Calculated properties

r2SCAN+rVV10 predicts that the (100) surface of Zr2Sn (P4/nmm) (6.1 Å film) has a density of states within about 0.2 eV of the Fermi energy of 1.254 states/eV per atom.
HISS gives the Co<sub>3</sub>Ag<sub>2</sub>Cu<sub>2</sub>(100) surface (I4mm, No. 107) (4.0 Å film) a density of states within about 0.2 eV of the Fermi energy of 0.295 states/eV per atom, a spin polarization around the Fermi energy of -9.09 % and a maximum local spin moment of 2.169 Bohr magnetons.
HSE06 predicts that a (100) slab of CaAuGa (about 8 Å thick (on the ordered crystal's own axes), with Y for the outermost Ca) has a density of states within about 0.2 eV of the Fermi energy of 0.452 states/eV per atom.
HSE06 gives the BaPtZnIn(11-20) surface (R3m, No. 160) (6.7 Å film) a density of states within about 0.2 eV of the Fermi energy of 0.304 states/eV per atom.